Within r2SCAN, tetragonal Ir4BaB4 in P42/n is found to have a computed electronic band gap of 0.0 eV.

Within r2SCAN, tetragonal Pd2Tl2O5(310) surface in P42/mmc is found to have a surface formation energy of 0.9 J m⁻².

Na2Ta3S6 in R32 was studied in r2SCAN, where its relative spread of the superconducting gap Δk across the Fermi surface in r2SCAN equals 64 %, its ξ0 (clean limit, r2SCAN) equals 398 nm, its intrinsic London penetration depth calculated with r²SCAN equals 103 nm, its λep⟨(ħω)²⟩ with the r²SCAN functional equals 226 meV² and its logarithmic average phonon frequency ω_log equals 16.6 meV.

tetragonal Al2GaN3 in I-4m2 (temperature: 300) was studied in r2SCAN, where its c-axis lattice thermal conductivity at 300 K from the Boltzmann transport equation with r2SCAN equals 82.00 W/m·K.

Within r2SCAN, NiPd2ZnAl2 in Pmc21 is found to have a volume per atom of 13 A^3/atom.

trigonal Co2WTiNaAs3(10-13) surface in P3m1 (NM calculation) was studied in r2SCAN (remark: may be polar), where its surface formation energy equals 1.5 J m⁻².

orthorhombic SnMg2N in Pbcm was studied in r2SCAN, where its heat of formation equals -0.6 eV per atom.

Within r2SCAN, tetragonal ordered ZnGe0.5Si0.5Sb2(001) surface in I-4 (remark: may be polar) is found to have a surface formation energy of 0.7 J m⁻².